L12 Ni3Ge (space group Pm-3m), Li_Ge center, substituted fraction x = 1/8 by PBEsol+DMFT -> maximum dynamically screened moment of a d shell in the paramagnetic state 0.137 μ_B, max. instantaneous d moment 1.008 μ_B
La2RuIrP2O2 (space group P-4m2) by PBEsol+DMFT -> maximum dynamically screened moment of a d shell in the paramagnetic state 0.033 μ_B, max. instantaneous d moment 1.443 μ_B
corundum-type dititanium trioxide (space group R-3c) by PBEsol+DMFT -> maximum dynamically screened moment of a d shell in the paramagnetic state 0.159 μ_B, max. instantaneous d moment 1.329 μ_B, quasiparticle mass enhancement 1/Z 1.359
V4CuTe8 (space group F-43m), (001) surface, 16.1 Å film by PBEsol+DMFT -> maximum dynamically screened moment of a d shell in the paramagnetic state 1.861 μ_B, max. instantaneous d moment 2.482 μ_B
ZrNbSb (space group Pnma), (100)-oriented surface, 14.7 Å thick layer by PBEsol+DMFT -> maximum dynamically screened moment of a d shell in the paramagnetic state 0.520 μ_B, max. instantaneous d moment 1.917 μ_B, quasiparticle mass enhancement 1/Z 1.160
Hf4CoAg (space group P4/mmm) by PBEsol+DMFT -> maximum dynamically screened moment of a d shell in the paramagnetic state 0.533 μ_B, max. instantaneous d moment 1.508 μ_B
MgMnBi2S4Cl2 (space group C2/m), Cl_i[0] center, simulation box of 30 atoms by PBEsol+DMFT (remark: not the ground state) -> maximum dynamically screened moment of a d shell in the paramagnetic state 4.777 μ_B, max. instantaneous d moment 4.800 μ_B
ScMnPb (space group P4/nmm) by PBEsol+DMFT -> maximum dynamically screened moment of a d shell in the paramagnetic state 3.665 μ_B, max. instantaneous d moment 3.783 μ_B
ordered MnClBr0.5I0.5 (space group Cm), Br_I[0] center, simulation box of 24 atoms by PBEsol+DMFT -> maximum dynamically screened moment of a d shell in the paramagnetic state 4.880 μ_B, max. instantaneous d moment 4.891 μ_B
wolframite-type InVO4 (space group P2/c), Rh substituting for In, 1 in 4 by PBEsol+DMFT -> maximum dynamically screened moment of a d shell in the paramagnetic state 0.024 μ_B, max. instantaneous d moment 1.109 μ_B
TiW7 (space group P4/mmm), substitutional vanadium on the Ti site, substituted fraction x = 1/4 by PBEsol+DMFT -> maximum dynamically screened moment of a d shell in the paramagnetic state 0.074 μ_B, max. instantaneous d moment 1.778 μ_B
Ni4Al, (001)-oriented slab, approximately 7 Å thick, with Mo on the outermost Al sites by PBEsol+DMFT -> maximum dynamically screened moment of a d shell in the paramagnetic state 0.302 μ_B, max. instantaneous d moment 1.880 μ_B, quasiparticle mass enhancement 1/Z 1.616